Calculated properties

With r²SCAN+D3(BJ)-ATM, we obtain for the neutral strontium vacancy in Sr2Cu4SnGe3 (space group P-4m2, #115) (30-atom cell) a density of states within about 0.4 eV of the Fermi energy of 0.423 states/eV per atom. With TM, we obtain for platinum substituting for nickel (next to 8 Ni and 4 Si) in VNi6Si (space group P4/mmm, #123) (8.33% Pt) (remark: doubtful: the average over energy may be far from the value at the Fermi level itself, and can even change the other way) a density of states within about 0.4 eV of the Fermi energy of 0.847 states/eV per atom. Calculations on phosphorus substituting for sulfur (next to 3 W) in WMoS2Te2 (space group P21/m, #11) (1 in 8) with r²SCAN+rVV10 yield a density of states within about 0.4 eV of the Fermi energy of 0.348 states/eV per atom. Calculations on Zr6C5O (space group C2/m) with GGA-PBEsol yield a density of states within about 0.4 eV of the Fermi energy of 0.231 states/eV per atom. With HSE06 hybrid DFT, we obtain for manganese substituting for cobalt in ZrRuCoGa (space group F-43m, #216) (25% Mn) a density of states within about 0.4 eV of the Fermi energy of 0.227 states/eV per atom, a spin polarization near the Fermi level of 61.30 %, a net spin magnetization integrated over the cell of 4.028 μB and a largest local magnetic moment (spin contribution) of 3.921 μB. With r2SCAN meta-GGA, we obtain for zinc substituting for iron in HfFe6Ge4Si2 (space group P6/mmm, #191) (1 in 18) (remark: doubtful: this method may have relaxed the cell to another structure than the given one) a density of states within about 0.4 eV of the Fermi energy of 0.462 states/eV per atom, a spin polarization near the Fermi level of 2.59 %, a net spin magnetization integrated over the cell of 2.499 μB and a largest local magnetic moment (spin contribution) of 2.401 μB. With r2SCAN meta-GGA, we obtain for palladium substituting for copper in Ti6CuZn (space group P4/mmm, #123) (1 in 4) a density of states within about 0.4 eV of the Fermi energy of 1.275 states/eV per atom. With HSE06 hybrid DFT, we obtain for aluminum substituting for nickel (site 2 of 3) in Fe3Pt2Ni5 (space group P4/mmm, #123) (20% Al) a density of states within about 0.4 eV of the Fermi energy of 0.344 states/eV per atom, a spin polarization near the Fermi level of -34.83 %, a net spin magnetization integrated over the cell of 13.09 μB and a largest local magnetic moment (spin contribution) of 3.397 μB. With HSE06 hybrid DFT, we obtain for L12 TiPd3 (space group Pm-3m, #221) (remark: doubtful: the average over energy may be far from the value at the Fermi level itself, and can even change the other way) a density of states within about 0.4 eV of the Fermi energy of 0.547 states/eV per atom. Calculations on a neutral iridium antisite on the aluminum site in Ir7Al (space group Fm-3m, #225) (32-atom cell) with rev-vdW-DF2 yield a density of states within about 0.4 eV of the Fermi energy of 0.826 states/eV per atom. With HSE06 hybrid DFT, we obtain for a neutral carbon interstitial in Ca2AgGa5 (space group P21/m, #11) (32-atom cell) a density of states within about 0.4 eV of the Fermi energy of 0.248 states/eV per atom. Calculations on aluminum substituting for manganese in beta-manganese dioxide (space group P42/mnm, #136) (1 in 8) with r2SCAN meta-GGA yield a density of states within about 0.4 eV of the Fermi energy of 0.294 states/eV per atom, a spin polarization near the Fermi level of 14.91 %, a net spin magnetization integrated over the cell of 2.627 μB and a largest local magnetic moment (spin contribution) of 2.365 μB. With r²SCAN+rVV10, we obtain for Ti2Mo2SeTe7 (space group P3m1, #156) a density of states within about 0.4 eV of the Fermi energy of 0.308 states/eV per atom. With HSE06 hybrid DFT, we obtain for lithium substituting for gold in BaMg2Au2 (space group I4/mmm, #139) (1 in 10) a density of states within about 0.4 eV of the Fermi energy of 0.453 states/eV per atom. Calculations on AgInGa2 (space group P4/mmm, #123) with BLYP yield a density of states within about 0.4 eV of the Fermi energy of 0.365 states/eV per atom. With HSEsol, we obtain for TaWS4 (space group Pmma, #51) a density of states within about 0.4 eV of the Fermi energy of 0.289 states/eV per atom.